When a sheet of GaInSSe (bilayer, parallel stacking, S above a hollow site) is calculated with r²SCAN+D3(BJ) (remark: doubtful), the conduction band minimum below the vacuum level is 3.88 eV. We ran SCAN on a sheet of GaInS2 (180°-twisted bilayer with S in the hollow position) (remark: doubtful) and found that its conduction band minimum below the vacuum level is 4.15 eV. We ran PBE+D3(BJ) on a sheet of ScSbSeTe2 (remark: doubtful) and found that its conduction band minimum below the vacuum level is 4.84 eV. We ran PBE+D3(BJ) on a sheet of PtSeTe (two monolayers in the same orientation, tellurium above selenium) (remark: doubtful) and found that its conduction band minimum below the vacuum level is 5.03 eV.